Simulation summary

According to PBEsol on HSE06 geometries, C_O–Ca_Zr in m-ZrO₂ (charge -1, spin 1/2, on the O site with 3 Zr at a mean 2.09 Å, about C1 symmetry, nucleus: O with 3 Zr at 2.04 to 2.16 Å, 2.74 Å from the atom with the most spin) (remark: the sign means little, as η is near 1) has a quadrupole coupling eQVzz/h of ¹⁷O of 0.32 MHz.

According to PBEsol on HSE06 geometries, Ga_Al–Si_Al in theta-Al₂O₃ (charge 0, spin 1/2, on the Al site with 4 O at a mean 1.77 Å and the Al site with 4 O at a mean 1.77 Å, about C1 symmetry, nucleus: O with 1 Si at 1.68 Å and 2 Al at 1.90 to 1.95 Å, 1.68 Å from the atom with the most spin) (remark: this charge is never the stable one; the sign means little, as η is near 1) has a quadrupole coupling eQVzz/h of ¹⁷O of 3.75 MHz.